Simulation summary

Formula & Functional & Remark & Cu_Ir–V_Ir pair migration barrier along [1-10] [eV] & Cu_Ir–V_Ir pair migration barrier along [33-2] [eV] \\
\hline
Cu diffusion along the Σ11 symmetric tilt grain boundary of fcc Ir with boundary plane (113) and tilt axis [1-10] & PBEsol & the same calculation in r2SCAN missed its lab check & 1.36 & 2.44 \\